alpha-Si3N4 (P31c), -0.5% biaxial strain in the (11-20) plane by DFT-PBEsol → strain energy E_s 0.768 meV per atom, half-trace of the in-plane stress tensor (compression negative) -2.293 GPa
orthorhombic ordered Ga0.75Al0.25P0.5As0.5 (Amm2, orthorhombic), uniaxial strain ε = -1.2% along [010] by DFT (r2SCAN) (remark: doubtful: it includes the strain energy of another functional's geometry) → strain energy E_s -0.323 meV per atom
InGa3N4 (Cm), +1% biaxial strain in the (100) plane, other dimensions held by CHGNet 0.3.0 (machine-learned potential) → strain energy E_s 2.621 meV per atom, half-trace of the in-plane stress tensor (compression negative) 3.183 GPa
tetragonal InTe (I4/mcm), +4.5% shear strain between [100] and [001] by PET-OMAD-S (machine-learned potential) → strain energy E_s 2.807 meV per atom, shear stress 0.633 GPa
trigonal ordered W0.5Mo0.5Al5 (P312, trigonal), uniaxial strain ε = -1% along [11-20] by MACE-MPA-0 (machine-learned potential) → strain energy E_s 0.951 meV per atom, σ (uniaxial, tension positive) -2.008 GPa
zinc-blende SiGe (F-43m), +1.5% biaxial strain in the (001) plane by SevenNet-0 (machine-learned potential) → strain energy E_s 3.460 meV per atom, half-trace of the in-plane stress tensor (compression negative) 1.679 GPa
orthorhombic ordered Sn0.5Si0.5O2 (Cmmm, orthorhombic), under biaxial strain of +1.6% in the (100) plane by rigid-ion Morse (force field) → strain energy E_s 6.409 meV per atom, half-trace of the in-plane stress tensor (compression negative) 6.228 GPa
orthorhombic zirconium nitride bromide (Pmmn, orthorhombic), +1.6% equibiaxial strain in (001), other strain components zero by r2SCAN+D3(BJ) → strain energy E_s 6.884 meV per atom, half-trace of the in-plane stress tensor (compression negative) 3.260 GPa
chalcopyrite copper gallium sulfide (I-42d, tetragonal), under biaxial strain of -1.2% in the (100) plane by DFT (r2SCAN) → strain energy E_s 1.860 meV per atom, half-trace of the in-plane stress tensor (compression negative) -1.312 GPa
monoclinic Ag5In4Sn (Cm, monoclinic), +2% equibiaxial strain in (010), other strain components zero by DFT (r2SCAN) (remark: doubtful) → strain energy E_s 6.696 meV per atom
monoclinic Ni2Pd (C2/c, monoclinic), under biaxial strain of +0.8% in the (010) plane by PET-OMat-S (machine-learned potential) → strain energy E_s 1.616 meV per atom, half-trace of the in-plane stress tensor (compression negative) 2.582 GPa
tetragonal ordered Ge0.5Si0.5S2 (I-4, tetragonal), uniaxial strain ε = +2.4% along [110] by WC → strain energy E_s 0.716 meV per atom, σ (uniaxial, tension positive) 0.425 GPa
CsPbIClBr (Pmmm), +3% shear strain between [010] and [100] by MACE-MPA-0 (machine-learned potential) → strain energy E_s 0.789 meV per atom, shear stress 0.189 GPa
Ca2AlTaO6 (I4/m), -3% uniaxial strain along [100], other dimensions held by DFT (LDA) → strain energy E_s 10.91 meV per atom, σ (uniaxial, tension positive) -10.62 GPa
hexagonal C2GeTi (P63mc, hexagonal), under biaxial strain of +0.8% in the (0001) plane by DFT (LDA) → strain energy E_s 1.709 meV per atom, half-trace of the in-plane stress tensor (compression negative) 3.042 GPa
monoclinic GeN4Si2 (Cc, monoclinic), under biaxial strain of +2% in the (001) plane by GFN1-xTB (tight binding) → strain energy E_s 9.147 meV per atom, half-trace of the in-plane stress tensor (compression negative) 6.579 GPa